α-cristobalite SiO2(101) surface with 4.9 single silanol groups per nm², band of the O-H stretch of weakly hydrogen-bonded OH bonded to Si (the higher in wavenumber of 2 such; one mode per cell) at the reacting site after the step Hf-O-H* + AlMe3 → Hf-O-AlMe2* + CH4 (earlier: HfCl4 binds at O-H and loses Cl as HCl, then H2O replaces the grafted group's Cl with OH, releasing HCl (three times)), in-plane cell area of 1.6 nm² | r2SCAN+rVV10 (remark: the product may have lower forms) | average length of the stretching bonds: 0.964 Å | Cartesian IFC between the bonded atoms in the bond direction: 48.9 eV/Å² | d(H···O): 2.54 Å
magnesium oxide (MgO), defect pair of scandium substituting for magnesium and the oxygen vacancy, charge 0, spin 1/2, about C2v symmetry, nucleus: Mg with 5 O at 2.10 to 2.12 Å, 4.08 Å from the atom with the most spin | DFT-HSE06 | ²⁵Mg quadrupolar coupling constant C_Q: 0.99 MHz | electric field gradient asymmetry parameter: 0.14 | net unpaired spin inside the atomic Voronoi polyhedron: -0.021 electrons | PAW-sphere s spin population of the atom: -0.003 electrons | p-orbital spin population in the atom's PAW sphere: -0.002 electrons
CHCHCH on the (100) surface of rhodium | rev-vdW-DF2 (remark: this method missed its lab check) | formation energy referenced to gas-phase CH4 and H2: 2.18 eV
a-In-Zn-O (cation ratio In:Zn = 1:3), O atom (neighbours Zn at 1.92 Å (which has 4 O), Zn at 1.94 Å (4 O), In at 2.08 Å (5 O), Zn at 2.08 Å (4 O); 2.96 Å from the defect) at an O vacancy holding one H (charge +1; as H on metal; the missing O was bonded to 1 In and 3 Zn; nearest metals Zn at 1.8 Å, In at 2.1 Å, Zn at 2.5 Å, Zn at 2.6 Å and Zn at 2.9 Å) | DFT-r2SCAN (remark: not checked against measurements; a learned potential made the glass; without the cell's charged background, about 0.2 eV higher per unit of positive charge; with the core hole its sign may differ) | initial-state O 1s core-level binding energy shift relative to the O average in the defect-free film: 0.44 eV | initial-state ΔBE(O 1s) vs. the same atom without the defect: 0.30 eV
pre-reaction complex of the gas-phase protolysis ZrCl3F + HF → ZrCl2F2 + HCl, singlet state | PBE0-D3(BJ)//ωB97X-D3(BJ) (remark: not checked against measurements) | enthalpy minus the summed enthalpies of the isolated reactants, all at 298 K: -26.5 kJ mol⁻¹
Si-N bond breaking by H2O (NH3-assisted, aqueous, Si3N4 cluster model Si(OH)3-NHSi(OH)3), 3 additional explicit water molecules, 1 M etchant, associative mechanism | ωB97M-V/SMD//B3LYP-D4 (remark: this method missed its lab check; ωB97M-V's Si-N barriers are far below those from measured etch rates) | overall free-energy barrier ΔG‡ (25 °C, largest climb from the reactants or any earlier minimum): 59.9 kJ mol⁻¹ | log10 of the pseudo-first-order Eyring rate constant per bond in s⁻¹ at 25 °C and 1 mol/L etchant: 2.3 | log_10 of the per-bond second-order Eyring rate constant (M⁻¹ s⁻¹) at 25 °C in the dilute limit: 2.3
a-Ga-Zn-O (cation ratio Ga:Zn = 1:2), O atom (of a hydroxyl; neighbours Ga at 1.90 Å (which has 4 O), Zn at 2.04 Å (4 O), Zn at 2.26 Å (5 O); H at 1.011 Å; 1.01 Å from the defect) at interstitial H (charge +1; as a hydroxyl; nearest metals Zn at 2.3 Å, Zn at 2.5 Å, Ga at 2.6 Å, Zn at 2.8 Å and Zn at 2.9 Å), broadened by 1 eV, energy scale aligned to the experimental peak of ZnO | LAK with a full core hole on r2SCAN geometries (remark: not checked against measurements; a learned potential made the glass) | cross section at the 1st of 2 maxima in the O K-edge NEXAFS spectrum: 0.84 Mb | O K-edge XANES peak height (absolute cross section, 2nd of 2 peaks): 1.05 Mb
reaction of SiF3-OPO(OH)2 (phosphosilicate glass model cluster) with H3PO4 in water to break the Si–O bond, 3 additional explicit water molecules, 1 M etchant, associative mechanism | r2SCAN-D4/SMD//B3LYP-D4 (remark: this method missed its lab check) | Gibbs free energy barrier at 25 °C (largest rise from the reactants or any preceding minimum, including off-path minima): 35.5 kJ mol⁻¹ | log10 of the pseudo-first-order Eyring rate constant per bond in s⁻¹ at 25 °C and 1 mol/L etchant: 6.6
amorphous indium gallium zinc oxide with an atomic ratio of In:Ga:Zn = 2:1:1, O atom (bonded to 1 In, 1 Ga and 2 Zn; 3.58 Å from the defect) at interstitial H (charge +1; as a hydroxyl; nearest metals Zn at 2.5 Å, In at 2.5 Å, Ga at 2.7 Å, In at 2.7 Å and In at 2.9 Å) | DFT-r2SCAN (remark: not checked against measurements; a learned potential made the glass; includes a lasting rearrangement of the glass; without the cell's charged background, about 0.2 eV higher per unit of positive charge; with the core hole its sign may differ) | initial-state O 1s core-level binding energy shift relative to the O average in the defect-free film: 0.37 eV | initial-state ΔBE(O 1s) vs. the same atom without the defect: 0.21 eV
Cl substituting for Mo at the coincidence interface of tetragonal MoSi2(110) with Ru(0001), one solute atom per 1.24 nm², matched at 7:19 surface cells, rotated by 4.2°, Ru strained by 1.6% and 1.3% | DFT-PBEsol (remark: not checked against measurements; an idealized interface, with no sites tried inside the Ru) | impurity segregation energy at the most favourable site with respect to a substitutional lattice site in bulk MoSi2 (negative = exothermic): -2.86 eV
CH3CHCH2/D0_23-ZrAl3(110) (Al-terminated) | detailed balance with unit sticking on optB88-vdW//rev-vdW-DF2 (remark: the same calculation in rev-vdW-DF2 missed its lab check on binding energies) | log10 k_des (s⁻¹) at 200 °C: 7.1 | log10 k_des (s⁻¹) at 300 °C: 8.9 | log10 k_des (s⁻¹) at 400 °C: 10.1
rhodium silicide (RhSi) in Pnma, iodine interstitial, I pushes one Si aside and takes its lattice position, I2 atmosphere at 1 bar, barring compound formation | RPBE on rescaled r2SCAN geometries (remark: not checked against measurements; the lowest interstitial has a host atom off its site, which may take a high barrier to reach; the small cell strains the interstitial, raising its energy) | log10 of the equilibrium concentration of dissolved I in atoms per host atom at 100 °C: -86.9 | log10 of the equilibrium concentration of dissolved I in atoms per host atom at 400 °C: -50.3 | log10 of the equilibrium concentration of dissolved I in atoms per host atom at 800 °C: -33.3
aluminum nitride (AlN), beryllium substituting for aluminum, net magnetization 1 μB (q = 0), 0 μB (q = -1) | DD-r2SCAN (remark: from an extrapolated curve; such barriers missed their lab check, and real ones can be far lower) | classical barrier to hole trapping by the defect in charge state -1, from configuration-coordinate curves: 0.03 eV | E_b (Marcus), hole capture, q = -1: 0.01 eV
aqueous equilibrium [Ce(H2O)9]⁴⁺ + NO3⁻ ⇌ [Ce(NO3)(H2O)8]³⁺ + H2O, ligand, in any protonation state: nitrate | r2SCAN-D4/SMD//B3LYP-D4 with 12 explicit outer waters (remark: the same calculation in ωB97M-V/SMD missed its lab check; the method's mean absolute error on like measurements is 2.9 log units) | log K for binding at 25 °C: 1.3
ruthenium (Ru) in P63/mmc, W randomly substituted for Ru, c = 6.2/100 per lattice site, no phonons, direction-averaged | r2SCAN + Kubo-Greenwood on PBEsol geometries | residual resistivity ρ_0: 9.8 μΩ-cm | residual resistivity per unit defect concentration: 1.6 μΩ cm per % of sites
near-interface O vacancy in interface model 2 of GeO2 on Ge(001), 1.5 Å into the Ge from interface 1, total charge 0, reaction: Ge-Ge + H2O → Ge-OH + H-Ge | DFT-HSE06 (remark: one path at one site in one model; not checked against measurements) | initial-state energy relative to the isolated neutral site and gas-phase H2O: -0.22 eV | apparent activation energy relative to the separated neutral site and gas-phase H2O: 1.96 eV